Computed values

crystal, symmetry, functional, remark, result
cubic BaO (100) on top of cubic IrP3 (100), -, r²SCAN+rVV10 with HSE06 band edges, -, valence-band edge of the film above that of the substrate -2.22 eV; conduction-band edge of the film above that of the substrate 0.314 eV
Cmcm InPO4(011) on 4H SiC(11-20), -, r²SCAN+rVV10 with HSE06 band edges, -, valence-band edge of the film above that of the substrate -1.81 eV; conduction-band edge of the film above that of the substrate -0.425 eV
Pnma SrSnO3(010) on P21/c Ca3WO6(001), -, r²SCAN+rVV10, -, W_sep 3.15 J m⁻²; d_min (film–substrate) 1.98 angstrom; interface dipole Δ 1.15 eV
cubic CaS (100) on top of hexagonal CuScO2 (11-20), -, r²SCAN+rVV10 with HSE06 band edges, -, valence-band edge of the film above that of the substrate 0.133 eV; conduction-band edge of the film above that of the substrate -0.124 eV
film of hexagonal LaZn5 (11-21) on hexagonal AlN (10-10), -, r²SCAN+rVV10 with HSE06 band edges, this method failed a lab check: a barrier's change between two metals on one substrate, n-type SBH 2.83 eV; p-type SBH 2.82 eV
cubic NaCl (100) on top of cubic Ge (100), -, r²SCAN+rVV10 with HSE06 band edges, -, valence-band edge of the film above that of the substrate -4.45 eV; conduction-band edge of the film above that of the substrate 1.57 eV
cubic PbTe (100) on top of orthorhombic Si2CN4 (100), -, r²SCAN+rVV10 with HSE06 band edges, -, valence-band edge of the film above that of the substrate 2.52 eV; conduction-band edge of the film above that of the substrate -2.87 eV
"cubic K2SiF6 (111) on top of rhombohedral CaPtF6 (11-20), coincidence cell 2", -, r²SCAN+rVV10 with HSE06 band edges, -, valence-band edge of the film above that of the substrate -1.45 eV; conduction-band edge of the film above that of the substrate 4.11 eV
W (110)/SiO2 (0001) (quartz type), -, r²SCAN+rVV10, -, interlayer distance at the interface 3.26 angstrom
T2-Ta5SiB2(114) slab, No. 140, DFT (r2SCAN), -, surface energy σ 3.18 J m⁻²
Ta3W, No. 71, DFT (r2SCAN), -, net spin moment 0.00 Bohr magnetons per atom
W(110) on ZnGa2O4(001) (spinel structure), -, r²SCAN+rVV10 with HSE06 band edges, -, n-type SBH 0.809 eV